Computed values

Q: What does LAK on r²SCAN geometries give for an O atom (bonded to 2 In and 2 Zn; 2.81 Å from the defect) at an O vacancy (charge +2; the missing O was bonded to 2 In and 2 Zn; nearest metals In at 2.4 Å, In at 2.7 Å, Zn at 2.7 Å, Zn at 2.7 Å and Zn at 2.7 Å) in a-In-Zn-O (cation ratio In:Zn = 1:1) (remark: such values missed their lab check; a learned potential made the glass)?
A: The ¹⁷O NMR quadrupolar coupling parameter C_Q is -2.22 MHz.

Q: What does r2SCAN meta-GGA give for Si (P63/mmc) (hexagonal-diamond structure, in tension along [10-10], other stresses relaxed)?
A: The volumetric strain at a tensile strain of 15% is 9.9 %, the volumetric strain at a tensile strain of 17.5% is 11.3 %, the volumetric strain at a tensile strain of 20% is 12.3 %, the volumetric strain at a tensile strain of 22.5% is 12.6 %, the volumetric strain at a tensile strain of 25% is 13.1 % and the volumetric strain at a tensile strain of 27.5% is 13.1 %.

Task: estimate the r²SCAN+rVV10 result for the Ni_4 cluster on α-cristobalite SiO2(101) (2.4 OSiMe3/nm², 2.4 OH/nm²) (most favorable lying-down configuration) (remark: may include a change of the surface itself; an atom lies within the surface; the flat form isn't level).
Answer: minimum Ni–Ni distance within the cluster 2.23 angstrom, shortest distance to a surface H atom 1.75 angstrom, net atomic charge summed over the cluster, Bader method 0.27 e, m_s of the cluster (Hirshfeld, net) 2.2 Bohr magnetons and adhesion energy of the cluster to the support, without cluster relaxation energy (positive = attractive) 2.17 eV

Task: estimate the HSE06 (relaxed in HSE06) result for O at an interstitial site in low-density amorphous InGaZnO4, ρ = 4.75 g cm⁻³ (site where it relaxes to a peroxide ion in the 0 charge state, one O coordinated to In at 2.17 and 2.25 Å, the other to Zn at 2.09 Å and In at 2.16 Å, Fermi level at the CBM, relative to ½O2) (remark: a learned potential made the glass; not checked against measurements, and a related check on crystals missed; one site in one model; includes a lasting rearrangement of the glass).
Answer: formation energy in charge state -2 -1.77 eV